{"formula": "3R-InSe", "case": "interstitial nickel atom (Ni_i)", "xc": "DFT-HSE06", "remark": "a lower state may be missing; this method missed its lab check on levels", "emission width at 300 K (hole capture at charge 0) [eV]": 0.27}
{"formula": "triclinic ordered GeSe0.25S0.75", "sg": "P-1, triclinic", "case": "antimony dopant on a selenium site (Sb_Se), chemically ordered alloy", "xc": "DFT-HSE06", "remark": "not checked against measurements", "emission width at 300 K (electron capture at charge 0) [eV]": 0.28}
{"formula": "cubic ordered Mg0.125Zn0.875Se", "sg": "F-43m, cubic", "case": "tantalum dopant on a zinc site (Ta_Zn), ordered compound, not a random alloy, Wyckoff site 4b, 4 × Se at d_avg = 2.47 Å", "xc": "DFT-HSE06", "emission width at 300 K (electron capture at charge +2) [eV]": 0.30}
{"formula": "wurtzite CdS", "sg": "P63mc", "case": "Pt on Cd's site", "xc": "DD-RSH-CAM", "emission width at 300 K (electron capture at charge +1) [eV]": 0.36}
{"formula": "cubic ordered In0.25Al0.75P", "sg": "P-43m, cubic", "case": "silicon dopant on a phosphorus site (Si_P), chemically ordered alloy", "xc": "DD-RSH-CAM", "remark": "this method missed its lab check on levels", "emission width at 300 K (electron capture at charge 0) [eV]": 0.32}
{"formula": "Al8SbAs7", "sg": "F-43m", "case": "interstitial C, an ordered alloy", "xc": "DD-RSH-CAM", "remark": "a lower state may be missing; this method missed its lab check on levels", "emission width at 300 K (electron capture at charge +1) [eV]": 0.35}
{"formula": "cubic BAs", "sg": "F-43m, cubic", "case": "manganese dopant on a boron site (Mn_B)", "xc": "DD-RSH-CAM", "remark": "this method missed its lab check on levels", "emission width at 300 K (electron capture at charge 0) [eV]": 0.23}
{"formula": "rhombohedral ZnInGaO4", "sg": "R3m, rhombohedral", "case": "interstitial cobalt atom (Co_i)", "xc": "DFT-HSE06", "remark": "a lower state may be missing; this method missed its lab check on levels", "emission width at 300 K (hole capture at charge +1) [eV]": 0.64}
{"formula": "rutile GeO2", "sg": "P42/mnm", "case": "Gd on Ge's site", "xc": "DD-RSH-CAM", "remark": "this method missed its lab check on levels", "emission width at 300 K (electron capture at charge 0) [eV]": 0.79}
{"formula": "Zn2SnO4", "sg": "P4122", "case": "Ba on Zn's site, on the 4c site with 4 O neighbours at a mean 1.99 Å", "xc": "DFT-HSE06", "remark": "a charge may not be stable", "emission width at 300 K (electron capture at charge +1) [eV]": 0.52}
{"formula": "BN", "sg": "F-43m", "case": "interstitial Ta", "xc": "DFT-HSE06", "remark": "a lower state may be missing; not converged with the cell's size; the guest may have taken a host atom's site; this method missed its lab check on levels", "emission width at 300 K (hole capture at charge 0) [eV]": 0.63}
{"formula": "cubic ordered ZnSe0.25S0.75", "sg": "P-43m, cubic", "case": "interstitial oxygen atom (O_i), chemically ordered alloy", "xc": "DFT-HSE06", "remark": "a lower state may be missing; a charge may not be stable; this method missed its lab check on levels", "emission width at 300 K (electron capture at charge +1) [eV]": 0.51}
{"formula": "2H-MoSe2", "sg": "P63/mmc", "case": "Au on Mo's site", "xc": "DFT-HSE06", "emission width at 300 K (electron capture at charge 0) [eV]": 0.22}
{"formula": "cubic ordered In0.25Al0.75As", "sg": "P-43m, cubic", "case": "phosphorus dopant on an aluminum site (P_Al), chemically ordered alloy", "xc": "DD-RSH-CAM", "emission width at 300 K (hole capture at charge 0) [eV]": 0.24}